DFT results

Formula, Symmetry, System, Method, Remark, Result
(101)-oriented α-cristobalite SiO₂ with a single-silanol surface concentration of 4.9 × 10¹⁴ cm⁻², -, "Cl atom (in Cl2H2NSi; bonded to Si; one of 2 alike) of the adsorbed product of the step O-SiCl3* + NH3 → O-SiCl2(NH2)* + HCl (earlier: SiCl4 binds at O-H and loses Cl as HCl), 0.61 nm⁻² coverage", PBEsol ΔSCF on r²SCAN+rVV10 geometries, not checked against measurements; the product may have lower forms, Cl 2p3/2 binding energy shift relative to Cl bonded to Si in gas-phase SiCl₄ -0.89 eV
cubic Al, "Fm-3m, #225", "substitutional Au on the Al site at the (111) intrinsic stacking fault, referenced to the corresponding site in the bulk crystal", PBEsol on rescaled r²SCAN geometries (VASP), not checked against measurements, relative energy of the site with local hexagonal stacking at a distance of 1.2 Å from the middle of the fault 0.016 eV; segregation energy in a cubic-stacked layer 3.5 Å from the fault centre 0.060 eV; segregation energy in a cubic-stacked layer 5.8 Å from the fault centre -0.041 eV
"Lu,Nb co-doped antipolar orthorhombic Pbca HfO₂ with 3.12% Lu and 3.12% Nb on the cation sites", -, "stress-free, Hf₃₀LuNbO₆₄ SQS supercell, one configuration", HSE06 on r²SCAN+rVV10 geometries, not checked against measurements, calculated band gap (counting any defect levels) 4.73 eV
unsupported (011) nanosheet comprising 8 cationic layers of orthorhombic Pca21-ZrO₂, -, "polar axis along c, 1 H₂O adsorbed on each surface per 38 Å² cell", PBEsol on r²SCAN+rVV10 geometries, not checked against measurements, "polymorph energy of the bulk from which the slab was cut, measured from the monoclinic (P21/c) bulk 52.3 meV per cation"
In₂O₃ (amorphous), -, "In atom (bonded to 6 O; 3.82 Å from the defect) at an O vacancy holding one H (charge +1; as H on metal; the missing O was bonded to 3 In; nearest metals In at 2.1 Å, In at 2.3 Å, In at 3.1 Å, In at 3.7 Å and In at 3.9 Å)", HSE06 on r²SCAN geometries, "such values missed their lab check, which had only other elements; a learned potential made the glass; includes a lasting rearrangement of the glass", C_Q(¹¹⁵In) -174 MHz
"In-Ga-Zn oxide (amorphous, 1:1:2 metal atomic ratio)", -, "interstitial H (charge 0; as H on metal; nearest metals Zn at 1.7 Å, In at 1.8 Å, Zn at 2.7 Å, Ga at 3.3 Å and In at 3.4 Å)", DFT (r2SCAN), not checked against measurements; a learned potential made the glass; the structure isn't a minimum in HSE06; this form is never the stable one in HSE06, "square root of the second central moment of the full EPR spectrum due to In, Ga and H hyperfine interactions 23.6 mT; rms width of the whole ESR spectrum from In, Ga and H hyperfine coupling with the dominant nucleus omitted 16.1 mT; fractional spin participation ratio in a supercell of approximately 160 atoms 0.072"
interstitial nitrogen at the commensurate interface between Al₃Sc(111) and the titanium-terminated TiN(111) surface, -, "lowest-energy site, one solute atom per 0.87 nm², 1:4 surface unit cell match, twist angle 0°, TiN strain -3.4% and -3.4%", DFT (r2SCAN), "an idealized interface, with no sites tried inside the TiN", "nearest Al neighbour distance from the N solute 1.96 angstrom; nearest Ti neighbour distance from the N solute 2.07 angstrom; nearest Sc neighbour distance from the N solute 2.11 angstrom; smallest N-N spacing around the solute, measured from the solute atom 2.60 angstrom; Voronoi cell volume of the N solute 8.6 Å³"
dissociation of adsorbed RhI₃ into adsorbed RhI₂ and an adsorbed I atom on Si-terminated MnP-type RhSi(011) (axes b < a < c), -, -, harmonic transition-state theory on r²SCAN+rVV10//rev-vdW-DF2, the same calculation in rev-vdW-DF2 missed its lab check on barriers, "200 °C forward rate constant, log10(k/s⁻¹) 10.3; 300 °C forward rate constant, log10(k/s⁻¹) 10.7; 400 °C forward rate constant, log10(k/s⁻¹) 11.0; log10 of the reverse rate constant in s⁻¹ at 300 °C, per site at unit coverages 6.9; log₁₀ of the surface reaction probability per collision from the gas phase at 300 °C 0.0"
pristine am-InGaZnO₄ surface, -, "Cl atom (bonded to Ga of the surface) of reacted Si2Cl6 (split into Cl5Si2 (on O and Zn) and Cl (on Ga)), 0.86 nm⁻² coverage", r²SCAN on r²SCAN+rVV10 geometries, "one small patch, and a learned potential made the glass; other products may be lower", "ground-state q_Bader(Cl) -0.58 e; QTAIM charge of Cl in the presence of the core hole, including the hole's charge 0.12 e; Bader electrons gained by the adsorbate upon core-hole creation (overestimates the charge transfer) 0.26"
gas-phase dissociative electron attachment e⁻ + InH(NMe2)2 → In(NMe2)2 + H⁻, -, -, B2GP-PLYP-D3(BJ)//ωB97X-D3(BJ), not checked against measurements, 0 K thermochemical threshold energy 2.35 eV
SiCl₄ on W(110), -, -, detailed balance with unit sticking on r²SCAN+rVV10//rev-vdW-DF2, the same calculation in rev-vdW-DF2 missed its lab check on binding energies, log10 of the thermal desorption rate constant k_des in s⁻¹ at 200 °C 8.5; log10 of the thermal desorption rate constant k_des in s⁻¹ at 300 °C 9.7; log10 of the thermal desorption rate constant k_des in s⁻¹ at 400 °C 10.5
Li2AgGe, R-3m, r2SCAN structure, LAK, -, "a-axis ρ₀λ figure of merit in the constant-mean-free-path approximation 17.1 ×10⁻¹⁶ Ω m²; product of bulk resistivity and electron mean free path for current along c, with constant mean free path 74.5 ×10⁻¹⁶ Ω m²; constant-mean-free-path ρλ (harmonic mean over the three principal axes) 23.1 ×10⁻¹⁶ Ω m²"
aluminum on the Ru sublattice at the Σ3 (111)[1-10] symmetric tilt grain boundary in RuAl with the CsCl structure, -, areal solute density 1.62 atoms/nm², RPBE, not checked against measurements, "E_seg (best site, relative to the matching site in bulk RuAl, negative if bound) -0.57 eV"
unsupported (111) nanosheet comprising 2 cationic layers of orthorhombic Pca21-HfO₂, -, "spontaneous polarization along c, positive termination takes up 1 OH⁻ and negative termination 1 H⁺, both per 45 Å²", PBEsol on r²SCAN+rVV10 geometries, not checked against measurements; sensitive to the arrangement of H, vacuum-level shift on going from the negatively to the positively polarised face 0.72 eV
the gas-phase dissociation SiMeCl2 → SiMeCl + Cl, -, -, B2GP-PLYP-D3(BJ)//ωB97X-D3(BJ), not checked against measurements, "bond strength (BDE, 0 K) 3.37 eV"
SiClF* → SiCl* + F* step on the Si-terminated IrSi(011) slab (axes b < a < c), -, -, optB88-vdW//rev-vdW-DF2, not checked against measurements, "surface reaction energy ΔE, each adsorbate in its own cell 0.10 eV"
the reaction Al(CH3)2Cl2* + Rh(PF3)2* → Rh(CH3)(PF3)2* + Al(CH3)Cl2* on Al/Rh-terminated RhAl(110), -, -, RPBE//rev-vdW-DF2, this method puts whole depositions too far uphill, "surface reaction energy ΔE, each adsorbate in its own cell 0.33 eV"
bare (100)-oriented silicon surface with asymmetric dimers in a primitive (2×2) pattern, -, "O atom (in Cl2OW; bonded to W, and to Si of the surface) of reacted WOCl4 (split into Cl2OW (on Si) and 2 × Cl (on Si)), 0.85 nm⁻² coverage", PBEsol ΔSCF on r²SCAN+rVV10 geometries, "not checked against measurements; other products may be lower; less sure, as electrons probably drifted into a level that the hole pulls down", O 1s binding energy shift relative to O bonded to W in gas-phase WOCl₄ -2.14 eV
"In-Ga-Zn oxide (amorphous, 4:2:3 metal atomic ratio)", -, "Ga atom (bonded to 4 O; 3.61 Å from the defect) at an O vacancy holding two H (charge 0; as two H on metals; the missing O was bonded to 4 In; nearest metals In at 2.1 Å, In at 2.2 Å, In at 2.6 Å, In at 2.6 Å and In at 3.3 Å)", DFT (r2SCAN), not checked against measurements; a learned potential made the glass; with the core hole its sign may differ, "initial-state Ga 1s core-level binding energy shift relative to the Ga average in the defect-free film 0.04 eV; initial-state contribution to the Ga 1s binding energy shift, referenced to the same atom with no defect present -0.01 eV"
Hf3AlN, Cmcm, "r2SCAN structure, axes a < c < b", r²SCAN+SOC + Boltzmann transport with a constant relaxation time, the same calculation in r2SCAN missed its lab check on Hall coefficients for a constant mean free path; so anisotropic that a polycrystal's value can lie far from the mean, "normal Hall coefficient at 295 K (low field along a, negative for n-type conduction) 13.2 ×10⁻¹⁰ m³/C; ordinary Hall effect (OHE) coefficient in a weak b-axis magnetic field at 295 K (negative for electrons) 0.809 ×10⁻¹⁰ m³/C; low-field ordinary Hall coefficient RH at 295 K for B ∥ c -2.33 ×10⁻¹⁰ m³/C; directional mean of the ordinary Hall coefficient for ωcτ ≪ 1 at 295 K (RH < 0 for electrons) 3.91 ×10⁻¹⁰ m³/C"
gaseous IrOI2⁻, -, "triplet, anion of: diiodooxoiridium", B2GP-PLYP-D3(BJ)//ωB97X-D3(BJ), "the singlet is spin-contaminated, so the true gap is probably about twice this", S–T gap E_singlet − E_triplet (without ZPVE) 0.23 eV
amorphous In-Zn mixed oxide with a molar In-to-Zn ratio of 1:1, -, "In atom (neighbours O at 2.00, 2.13, 2.25 and 2.32 Å; H at 1.80 and 2.36 Å; nearest metal Zn at 2.96 Å; 1.8 Å from the defect) at an O vacancy holding two H (charge 0; as two H on metals; the missing O was bonded to 4 In; nearest metals In at 2.1 Å, In at 2.2 Å, In at 2.2 Å, In at 2.3 Å and Zn at 3.5 Å)", HSE06 ΔSCF on r²SCAN geometries, not checked against measurements; a learned potential made the glass, indium 3d core-level binding energy minus its mean value in the film without defects 0.02 eV
one Ir atom on free-standing monolayer graphene with a single C vacancy at 2% biaxial stretching, -, -, r²SCAN+rVV10, not checked against measurements; the saddle is unconfirmed; leaving the opening costs more, through-sheet diffusion barrier from where the atom lands 2.51 eV
"In-Ga-Zn oxide (amorphous, 5:1:6 metal atomic ratio)", -, "In atom (neighbours O at 2.06, 2.09, 2.15, 2.17 and 2.19 Å; nearest metal Zn at 2.98 Å; 2.52 Å from the defect) at interstitial H (charge +1; as a hydroxyl; nearest metals In at 2.5 Å, In at 2.7 Å, In at 2.7 Å, Zn at 2.8 Å and Zn at 3.0 Å)", LAK ΔSCF on r²SCAN geometries, "not checked against measurements; a learned potential made the glass; without the cell's charged background, about 0.2 eV higher per unit of positive charge", indium 3d core-level binding energy minus its mean value in the film without defects 0.18 eV
B impurity in a Σ3(110) twist boundary of BCC Mo, -, "interstitial solute, N/A = 2.37 nm⁻²", r²SCAN + Landauer transport, this method missed its lab check on pure metals' clean boundaries; may not be converged, impurity-induced excess boundary resistance (resistance × area) 0.065 fΩ m²; RA product 0.825 fΩ m²; R̄ 48.8 %; ballistic Landauer conductance per unit area 0.5919 ×10¹⁵ S/m²
one Mn atom on free-standing monolayer h-BN with a six-atom hole (one ring), -, where it lands, r²SCAN+rVV10, -, net Bader charge of Mn 1.09 e; Mn magnetic moment (Hirshfeld) 4.23 μ_B; net spin magnetization 3 μ_B; shortest Mn–N distance d_min 1.96 angstrom
SiHCl₃* → SiCl₃* + H* on the Si-terminated Mo₅Si₃(110) surface, -, -, rev-vdW-DF2, the saddle is mainly another motion than the bond's breaking, "Si–H distance in the transition state, breaking bond 1.55 angstrom; modulus of the imaginary harmonic frequency of the transition structure on a rigid slab 62 cm^-1; Q_ads^TS (Bader, net) -0.12 e; change in forward activation energy on including zero-point energy -0.02 eV"
ferroelectric Pca2_1 HfO₂(001) film sandwiched between N-terminated WN(0001) electrodes under short-circuit conditions, -, "8 cation monolayers, single-domain state, abrupt contacts to NiAs-type WN strained onto the film, P defined relative to centrosymmetric cubic fluorite", RPBE on r²SCAN+rVV10 geometries, not checked against measurements; the electrode is strained by up to 6.7%; an electrode reconstructed, out-of-plane electric field Ez inside the film (negative if antiparallel to P) 14.1 MV/cm
amorphous In-Zn mixed oxide with a molar In-to-Zn ratio of 1:3, -, "O atom (bonded to 1 In and 3 Zn at 2.00 to 2.20 Å), non-defective cell, melt-quench realization 2", HSE06 on r²SCAN geometries, such values missed their lab check; a learned potential made the glass, NQCC C_Q for ¹⁷O 4.59 MHz
gas-phase reaction SiCl3N(C(CH3)(NCH(CH3)2))(CH(CH3)2) → CH3CH(CH3)NC(CH3)NC(CH3)CH3 + SiHCl3, -, -, transition-state theory on PBE0-D3(BJ) with Lindemann falloff, the same calculation in ωB97M-V missed its lab check on main-group rates, log10 of the first-order rate constant in s⁻¹ at 300 °C under 100 Pa of N₂ -6.5
acid dissociation [MoO(OH)₃(H₂O)] ⇌ [MoO(OH)₄]⁻ + H⁺ in water, -, -, LC-ωPBE-D3(BJ)/SMD//B3LYP-D4 with no outer waters and a literature proton hydration energy, the same calculation in ωB97M-V/SMD missed its lab check; the method's mean absolute error on like measurements is 4.1 log units, pK_a at 25 °C 4.2
reaction in which H₂O₂ oxidizes the Si-Si bond of the silicon model cluster Si(OH)₃-SiH₃ in water, -, "1 M etchant, +6 explicit H2O, multi-step oxidation", ωB97M-V/SMD//B3LYP-D4, "this method missed its lab check; in ωB97M-V/SMD it lies below a neighboring minimum, so is no barrier from that side", "ΔG‡(TS1) vs. separated reactants (Si–O formation + H transfer, 25 °C) 66.7 kJ/mol"